compound & system & functional & r(Ge–N_leaving) [Å] & new-bond length d(Ge–O) [Å] & new bond–leaving group bond angle [degrees] \\
\hline
second intermediate in the aqueous cleavage of the Ge-N bond of GeF3-NH2 (a cluster model of the oxidised surface of a nitride of Ge) by acid hydrolysis with H3O⁺ & 3 further explicit waters, etchant at 1 mol/L, associative path; at this point: adduct & B3LYP-D4/C-PCM & 1.927 & 1.838 & 118 \\
second intermediate in the aqueous cleavage of the Ge-N bond of GeF3-NHGe(OH)3 (a cluster model of the oxidised surface of a nitride of Ge) by F⁻ & 3 further explicit waters, etchant at 1 mol/L, associative path; at this point: adduct & B3LYP-D4/C-PCM & 1.921 & 2.032 & 90 \\